First-principles data

crystal; system; theory; remark; shortest edge of the pseudocubic cell [Å]; middle edge of the pseudocubic cell [Å]; longest edge of the pseudocubic cell [Å]
P21/c monoclinic ZrO2 with cation-site Al (6.25%) and anion-site Cl (3.12%); zero stress, one Zr30Al2O62Cl2 special quasirandom structure (SQS); DFT (r2SCAN); not checked against measurements; 5.169; 5.173; 5.405
charge-compensated Y-doped tetragonal ZrO2 (P42/nmc) with Y on 12.5% of cation sites and vacancies on 3.12% of O sites; coherent with the (001) plane of the polar phase at -2% biaxial strain, in its own most stable orientation, one SQS supercell (Zr28Y4O62); DFT (r2SCAN); not checked against measurements; 5.010; 5.192; 5.205
charge-compensated Li-doped tetragonal HfO2 (P42/nmc) with Li on 6.25% of cation sites and vacancies on 4.69% of O sites; zero stress, one Hf30Li2O61 special quasirandom structure (SQS); r2SCAN+rVV10; "not checked against measurements; the tetragonal cell is distorted, and is tetragonal only on average"; 5.074; 5.087; 5.097
O-deficient, Tm-doped monoclinic ZrO2 (P21/c), 6.25% of cation sites holding Tm and 1.56% of O sites empty for charge neutrality; zero stress, one Zr30Tm2O63 special quasirandom structure (SQS); DFT-LDA; not checked against measurements; 5.103; 5.189; 5.254